DFT results

A Ga atom (neighbours O at 1.79, 1.82, 1.89 and 1.90 Å; nearest metal Ga at 2.89 Å; 4.61 Å from the defect) at an O vacancy with two H 2.3 and 2.4 Å away (charge +1; as H2; the missing O was bonded to 3 Ga; the metals nearest to the vacant site are Ga at 1.7 Å, Ga at 2.6 Å, Ga at 2.8 Å, Ga at 2.9 Å and Ga at 3.4 Å) in a-GaZnO (Ga:Zn = 5:1) was studied in DFT (r2SCAN) (remark: not checked against measurements; a learned potential made the glass; this method's Ga and In couplings were 30 to 70% too small in two measured radicals; the isotropic part lacks core polarization; this form is never the stable one in HSE06), where its Fermi contact term of the ⁶⁹Ga nucleus equals 23.2 MHz, its gallium-69 principal hyperfine value of least magnitude equals 22.4 MHz, its ⁶⁹Ga hyperfine tensor eigenvalue of second-largest magnitude equals 22.7 MHz and its ⁶⁹Ga hyperfine principal value (largest in magnitude) equals 24.5 MHz.